First-principles data

r²SCAN+rVV10, against HSE06's band edges predicts that a gallium interstitial in Ag2 Ge1 Hg1 Se2 Te2 in C2 has a deepest defect energy level (above the VBM or below the CBM, whichever is closer) of 0.21 eV.
DFT-r2SCAN predicts that ScRhGe (scandium rhodium germanide) in Pnma has a surface energy γ of the lowest-energy face in its most stable termination of 1.48 J/m2 and a Φ (lowest-energy face, lowest-energy termination) of 3.49 eV.